Computed values

Within DFT-r2SCAN, P_Ni substitution at the Σ3 (112)[1-10] STGB in CsCl-type NiAl (solute coverage of 2.49 nm⁻²) is found to have a d_min(P-Ni) of 2.14 Å, a d_min(P-Al) of 2.34 Å, a Bader partial charge on the P solute of -1.78 e and a solute-induced expansion normal to the boundary (relative to the clean boundary) of 0.13 Å. Within DFT-r2SCAN, P migration by the interstitial mechanism in NiSi (space group Pnma) (at rest P takes a site of Ni and pushes that atom out, at the highest saddle for diffusion within the (001) plane, P next to 4 Ni and 2 Si, host Ni displaced off the lattice sites) is found to have a shortest P-Ni interatomic distance of 2.01 Å, a shortest P-Si interatomic distance of 2.16 Å and a P–vacancy distance (vacancy on the nearest ideal Ni site) of 0.94 Å.